Computed values

Formula  Space group  System  Theory  Remark  Result  measured
γ-CuI  F$\bar{4}$3m, #216  -  r2SCAN+D3(BJ)  -  calculated energy band gap 1.80 eV  band gap 3.06 eV (sphalerite, 298 K)
Sn$_{2}$SiGeO$_{8}$  P1, #1  -  r2SCAN  doubtful  hole conductivity effective mass (directional harmonic mean) 4.824 m_0  -
Nb4AlTe8  F-43m  (001) surface, 16.9 Å film  RPBE  doubtful: it includes the strain energy of another functional's geometry  surface energy σ 0.12 J/m²  -
Pd$_{2}$NiIr$_{5}$Si$_{8}$  Cm, #8  -  r2SCAN  -  electronic density of states near the Fermi level (within about 0.4 eV) 0.147 states/eV per atom; PdNi$_{3}$Si$_{4}$–PdIr$_{3}$Si$_{4}$ mixing energy (Pm endmembers as reference) -24.89 meV per atom  -